We ran PBE on TaNb3C3 (space group R3m) (+1% biaxial strain in the (0001) plane) and found that its calculated bandgap energy is 0.00 eV.

When Cd2HgZnSe4 (space group Cm) is calculated with PBE0@PBE, the calculated bandgap energy is 1.51 eV.

When SbGaS2Te (space group Imm2) (at 2 GPa) is calculated with PBE0, the calculated bandgap energy is 0.99 eV.

When ZnSnSe2 (space group P4mm) is calculated with rev-vdW-DF2, the calculated bandgap energy is 0.00 eV.